DFT results

formula, symmetry, case, method, remark, result
CdSb2O6, P-31m, electrons, HSE06+SOC, -, "S (300 K, doping 1e+18 cm⁻³) -328 μV/K; S (300 K, doping 1e+19 cm⁻³) -147 μV/K; S (300 K, doping 1e+20 cm⁻³) -39 μV/K"
LiSrBS3, "Pnma, No. 62", holes, r2SCAN+SOC, -, "S (300 K, doping 1e+18 cm⁻³) 677 μV/K; S (300 K, doping 1e+19 cm⁻³) 480 μV/K; S (300 K, doping 1e+20 cm⁻³) 287 μV/K; S (300 K, doping 1e+21 cm⁻³) 117 μV/K"
Ca2In2O5, "Ima2, No. 46", holes, HSE06+SOC, -, "S (300 K, doping 1e+18 cm⁻³) 554 μV/K; S (300 K, doping 1e+19 cm⁻³) 356 μV/K; S (300 K, doping 1e+20 cm⁻³) 159 μV/K; S (300 K, doping 1e+21 cm⁻³) 23 μV/K"
Li2B6O9F2, "Cc, No. 9", holes, r2SCAN+SOC, "The holes are so heavy that they may hop rather than move in bands, which the calculation assumes", "S (300 K, doping 1e+18 cm⁻³) 728 μV/K; S (300 K, doping 1e+19 cm⁻³) 530 μV/K; S (300 K, doping 1e+20 cm⁻³) 331 μV/K; S (300 K, doping 1e+21 cm⁻³) 130 μV/K"